Simulation summary

Task: estimate the DFT (LDA) result for Si substituting for Ga (site 1 of 5) in Ga5Al3P3As5 in P3m1 (1 in 15) (remark: doubtful: it includes the strain energy of another functional's geometry).
Answer: substitutional energy 1.27 eV

Task: estimate the SevenNet-0 (machine-learned potential) result for monoclinic Ga5P4Sb in Cm.
Answer: elastic Debye temperature θD 294.8 K

Task: estimate the HSE12s result for neutral Pd on the Pt site (Pd_{Pt}) in tetragonal Ca2PtPd3Al4 in P-4m2 (40-site supercell).
Answer: density of states within about 0.4 eV of the Fermi energy 0.388 states/eV per atom

Task: estimate the HSE06+D3(BJ) result for a Bi dopant on a Se site (Bi_{Se}) (site 2 of 4) in monoclinic SiSe2 in P2_1/c (substitution level 1/16) (remark: doubtful).
Answer: calculated largest energy gap near the Fermi level 0.961 eV
Experiment gives undoped SiSe2 (phase not stated) a band gap of 2.4 eV.

Task: estimate the hybrid DFT (HSE06) result for a slab cut parallel to the (110) plane of Hf2MnRh (thickness ≈ 9 Å, Cu substituted for the outermost Mn).
Answer: work function Φ 4.03 eV

Task: estimate the DFT (r2SCAN) result for Re substituting for Mn (10-fold site) in MnRhBi3 in C2/m (1 in 6) (remark: doubtful).
Answer: lattice parameter a 9.552 Å, b 14.03 Å, c-axis lattice parameter 3.792 Å, mean dopant–neighbour distance over the 2 closest atoms 2.954 Å and volume change per atom -1.697 %

Task: estimate the hybrid DFT (HSE06) result for cubic PdAl2 in Fm-3m.
Answer: density of states within about 0.4 eV of the Fermi energy 0.342 states/eV per atom

Task: estimate the HSE12 result for a (0 1 0) slab of monoclinic NaHgSe in C2/m (5.4 Å thick film).
Answer: IP 5.47 eV

Task: estimate the DD-r²SCANH result for a Sr dopant on an Y site (Sr_{Y}) in rhombohedral KYIn2Cl6 in R3 (substitution level 1/4) (remark: doubtful).
Answer: calculated largest energy gap near the Fermi level 2.588 eV

Task: estimate the MACE-MPA-0 (machine-learned potential) result for a neutral vacancy on the La sublattice (V_{La}) (next to 1 Cu, 3 La and 12 Pd) in monoclinic La3Pd8Cu in Cm (36-atom cell, chemical potentials of the pure elements).
Answer: E_form 2.12 eV

Q: What does hybrid DFT (HSE06) give for a Sn dopant on an As site (Sn_{As}) (next to 6 In) in orthorhombic In5AlAs3Sb3 in Amm2 (substitution level 1/12)?
A: The density of states within about 0.4 eV of the Fermi energy is 0.305 states/eV per atom.

Q: What does hybrid DFT (HSE06) give for a (1 0 0) slab of tetragonal Cs2TcBr4I2 in I4/mmm (7.8 Å thick film)?
A: The calculated energy gap is 0.00 eV.

Q: What does GFN1-xTB (tight binding) give for triclinic Nb6CS7 in P1 (middle dopant–dopant configuration) (remark: doubtful: it includes the strain energy of another functional's geometry)?
A: The pairwise interaction energy ΔE_int (positive = repulsive) is 0.105 eV.

Task: estimate the r²SCAN+SOC result for a (1 0 0) slab of orthorhombic GeSiC2 in Ama2 (5.3 Å thick film).
Answer: IP 5.04 eV

Task: estimate the DFT (r2SCAN) result for the (110) surface of Rb2NaCrF6 in Fm-3m (11.9 Å film).
Answer: highest spin magnetic moment among all atomic sites 2.548 μ_B

Q: What does TM give for a neutral Mg vacancy in MgScCo4B4 in P4/mmm (40-atom cell)?
A: The density of states within about 0.4 eV of the Fermi energy is 0.403 states/eV per atom.

Q: What does hybrid DFT (HSE06) give for a (0 1 0) slab of orthorhombic TiHf2NbO8 in Cmmm (10.2 Å thick film)?
A: The work function Φ is 4.11 eV.

Q: What does DFT-PBEsol give for KCuH2 in I-42d?
A: The ΔEf is -0.13 eV/atom.

Q: What does DFT-PBEsol give for orthorhombic Mg2Zn2S3Se in Amm2?
A: The V/N is 21.7 Å³ per atom.

Task: estimate the DFT (r2SCAN) result for a (10-10) slab of hexagonal Sc6ZnTe2 in P-62m (6.7 Å thick film).
Answer: surface energy σ 0.92 J/m^2

Task: estimate the HISS result for a (1 0 1) slab of tetragonal CaScAu4 in P4/mmm (13.3 Å thick film).
Answer: work function Φ 4.19 eV

Task: estimate the HSE03+SOC result for a (1 1 0) slab of cubic NbSeI in F-43m (9.4 Å thick film) (remark: doubtful: this k-mesh is coarse for a metal).
Answer: IP 5.01 eV

Task: estimate the hybrid DFT (HSE06) result for a (1 0 0) slab of orthorhombic TiPtSi2 in Pmn2_1 (10.0 Å thick film).
Answer: work function Φ 4.35 eV

Q: What does DFT-PBEsol give for a neutral Se interstitial (Se_{i}) in orthorhombic Ga2Se3 (45-atom supercell, Se-rich conditions)?
A: The E_form is 1.15 eV.